Calculated properties

* antipolar Pbca-Hf₀.₅Zr₀.₅O₂ with 6.25% of the host cations replaced by lutetium and 1.56% of the oxygen sites left vacant to compensate, epitaxial constraint: polar phase (111), biaxial strain +2%, orientation of lowest energy for this phase, 1 SQS, Hf₁₅Zr₁₅Lu₂O₆₃: r2SCAN+rVV10 CN_eff(Lu) 6.4, average bond length of Lu 2.236 Å, CN_eff(Hf) 6.7, average bond length of Hf 2.145 Å, CN_eff(Zr) 6.7, average bond length of Zr 2.158 Å